Formula	Case	Method	Remark	Δφbn (positive if EWF rises) [eV]
Nb on Al's site in a stack of amorphous Al2O3 between Ru(0001) electrodes	2.1 Å from the electrode's outer plane at interface 1, at a site bonded to 3 O + 2 Ru, 10.5×10¹³ per cm²	r2SCAN	one site in one model; only its sign was checked against measurements	0.00